Calculated properties

BEEF-vdW run on InTe₄Y₅, (001) surface slab, about 9 Å thick (on the ordered crystal's own axes), with Ga for the outermost In finished: work function φ = 3.35 eV
WC run on Sc3Pt2Sn3 (space group P-62m), (10-10) surface, 19.3 Å film finished: work function φ = 3.87 eV
GGA-PBEsol run on ordered W₀.₂₅Mo₀.₇₅ (space group Fm3̄m), (110) facet, 4.4 Å film finished: work function φ = 4.46 eV
HSE12 run on Ga₄Rh (space group P4̄2₁c), (001) facet, 9.7 Å film finished: work function φ = 4.44 eV
BLYP run on AuCu3Al2 (space group I41/amd), (001) surface, 17.2 Å film finished: work function φ = 3.93 eV
GGA-PBEsol run on Sc₃Se, (001) surface slab, about 8 Å thick, with Er for the outermost Sc finished: work function φ = 2.84 eV
GGA-PBEsol run on Au3Sn2Sb2 (space group C2/m), (110) surface, 12.1 Å film finished: work function φ = 4.51 eV
GGA-PBEsol run on AuPt₅ (space group P4/mmm), (110) facet, 3.9 Å film finished: work function φ = 5.79 eV
LDA run on elemental manganese (space group P6₃/mmc), (0001) facet, 5.9 Å film finished: work function φ = 5.36 eV; vs lab value: Mn (I-43m): work function 3.83 eV (recommended value)
r²SCAN run on MnFeCoPd (space group P4mm), (110) surface, 5.8 Å film finished: work function φ = 4.51 eV
optB88-vdW run on Ge₂IrPd (space group Pmn2₁), (100) facet, 10.9 Å film finished: work function φ = 4.66 eV
HSE run on LaRh₂ (space group P6₃/mmc), (101̄0) facet, 9.3 Å film finished: work function φ = 2.64 eV
r²SCAN run on tetragonal yttrium disilicide, (110) facet, 13.8 Å film finished: work function φ = 3.92 eV; vs lab value: YSi2 (phase not stated): work function 3.26 eV
HSEsol run on Hf2Ti3CN4 (space group I4mm), (110) surface, 8.7 Å film finished: work function φ = 2.55 eV
r2SCAN+D3(BJ) run on AsSe₃Sn (space group P6₃mc), 2D form, 1 layer finished: work function φ = 5.14 eV
r²SCAN run on IrPdSnZn (space group I4̄m2), (100) facet, 6.2 Å film finished: work function φ = 4.54 eV